crystal & symmetry & case & method & remark & m$_e$* [m0] \\
\hline
Li5AsO5 & C2/m & - & LDA & - & 0.62 \\
Al1 B1 Ga4 N8 Y2 & Amm2, no. 38 & - & PBEsol & - & 0.24 \\
beta-TaNO & P21/c & at 15 GPa & HSE06 & - & 0.74 \\
Ag1 O3 Ta1 & C2/m, no. 12 & 3 GPa & PBEsol & - & 0.50 \\
Ga2 S3 Te2 & C2/m, no. 12 & - & r2SCAN+rVV10 & - & 0.37 \\
Hf1 O4 Si1 & I4$_1$/amd, no. 141 & - & PBEsol & doubtful: the result may have an error that comes from the set-up or the analysis & 3.29 \\
Cu1 In1 Si1 Te4 & I$\bar{4}$, no. 82 & - & rSCAN & - & 0.25 \\
Bi1 Fe1 O6 Y2 & R3, no. 146 & - & r2SCAN & not the ground state; doubtful: two programs disagree under PBEsol & 3.52 \\
Br1 Cl2 F3 Si1 & Cmce, no. 64 & 0.5 GPa & rVV10 & - & 1.72 \\
Li2SrPH & Cmcm & - & PBEsol & - & 0.77 \\
C4H10F4GeS2 & P21/c & at 6 GPa & r2SCAN+D3(BJ) & doubtful: two programs disagree under rVV10 & 1.53 \\
C$_{10}$H$_{10}$F$_4$N$_2$Pt & C2/m, no. 12 & - & rVV10 & - & 1.74 \\
GaAsS4 & I-4 & - & HSE06 & - & 0.92 \\
C$_2$H$_7$NS & Cc, no. 9 & - & rVV10 & - & 1.07 \\
C$_7$H$_3$IN$_4$ & P2$_1$, no. 4 & 1.5 GPa & LDA & doubtful & 5.00 \\
ordered Ga$_{0.375}$Al$_{0.625}$P$_{0.125}$As$_{0.875}$ & R3m, no. 160 & 4.5 GPa & PBEsol & - & 0.32 \\
Cs2 Li2 Ni1 Pd1 Se4 & Pmm2, no. 25 & - & PBEsol & - & 0.64 \\
Sc1 Te4 Tl2 Y1 & P2/m, no. 10 & - & r2SCAN & doubtful & 0.75 \\
h-BN & - & (0001)-plane biaxial strain: -4.5%, cell clamped out of plane & GFN1-xTB (tight binding) & - & 0.67 \\
Hg2 Pb2 Te5 Zn1 & I$\bar{4}$m2, no. 119 & in the Cd$_2$Hg$_2$ZnTe$_5$ lattice & r2SCAN & - & 0.41 \\
Mg2Ti2Ir2InAl & P-4m2 & +1% biaxial strain in the (001) plane & WC & doubtful & 0.98 \\
C1 Se1 & Pnma, no. 62 & - & LDA & - & 1.57 \\
BeHg3S4 & P-43m & - & HSE06 & - & 0.14 \\
ordered Zr$_{0.5}$Ti$_{0.5}$O$_2$ & Pmmm, no. 47 & - & PBEsol & doubtful & 1.00 \\